Q: What does r2SCAN give for Ca2Nb2O7 (Cmc21)?
A: The electron DOS effective mass is 2.6 m0, the effective density of states for electrons at T = 300 K is 1e+20 cm⁻³, the energy separation to the next conduction band is 0.02 eV, the m_h is 2.8 m0, the m*_DOS,h is 5.2 m0 and the N_V (300 K) is 3e+20 cm⁻³.

Q: What does r2SCAN+rVV10 give for GaAsSeS₃ (#1)?
A: The electron DOS effective mass is 0.70 m0, the effective density of states for electrons at T = 300 K is 1.5e+19 cm⁻³, the energy separation to the next conduction band is 1.59 eV, the m_h is 1.1 m0, the m*_DOS,h is 1.2 m0 and the N_V (300 K) is 3.2e+19 cm⁻³.